Simulation summary

We ran r²SCAN+rVV10 on a bilayer of WSiGeN4 (N-Si-N-W-N-Ge-N from the bottom) on WSiGeN4 (N-Ge-N-W-N-Si-N from the bottom) with its upper layer shifted 1/6 of the cell's long diagonal from AbBcBbA AbBcBbA stacking (sites lettered from the bottom, anions in capitals, AbBcBbA BcCaCcB is at 1/3) (remark: not checked against measurements) and found that its E − E(AbBcBbA BcCaCcB) is 42.84 meV per unit cell, its d$_{int}$ (distance between the layers' facing atomic planes) is 3.274 Å and its potential step ΔV (upper minus lower vacuum) is 30.4 mV. We ran DFT-LDA on a bilayer of WSiGeN4 (N-Ge-N-W-N-Si-N from the bottom) on WSi2N4 in AbBcBbA AbBcBbA stacking (site letters run upward, cations lowercase and anions uppercase, layers constrained to equal in-plane lattice constants) (remark: not checked against measurements) and found that its E − E(AbBcBbA BcCaCcB) is 47.17 meV per unit cell, its d$_{int}$ (distance between the layers' facing atomic planes) is 3.575 Å and its potential step ΔV (upper minus lower vacuum) is 526.1 mV. When a bilayer of MoSiGeN4 (N-Ge-N-Mo-N-Si-N from the bottom) on WSi2N4 midway between AbBcBbA BcCaCcB and AbBcBbA CaAbAaC stacking (sites lettered from the bottom, anions in capitals, strained to a common lattice) is calculated with optB86b-vdW (remark: not checked against measurements), the E − E(AbBcBbA BcCaCcB) is 14.68 meV per unit cell, the d$_{int}$ (distance between the layers' facing atomic planes) is 3.019 Å and the potential step ΔV (upper minus lower vacuum) is 568.2 mV. We ran optB86b-vdW on a bilayer of MoSiGeN4 (N-Si-N-Mo-N-Ge-N from the bottom) in AbBcBbA CaAbAaC stacking (site letters run upward through the stack, cations lowercase and anions uppercase) (remark: not checked against measurements) and found that its E − E(AbBcBbA BcCaCcB) is -5.63 meV per unit cell, its d$_{int}$ (distance between the layers' facing atomic planes) is 2.906 Å, its potential step ΔV (upper minus lower vacuum) is -1198.7 mV, its interlayer shear mode frequency in the rigid-layer approximation is 17.9 cm⁻¹ and its LB mode frequency (rigid-layer approximation) is 29.8 cm⁻¹.